First-principles data

According to r2SCAN meta-GGA, neutral V_Au (site 3 of 3) in monoclinic Au5Hf (space group C2/m, no. 12) (supercell size: 36 atoms) has a N(E) within ~0.4 eV of EF of 0.414 states/eV per atom.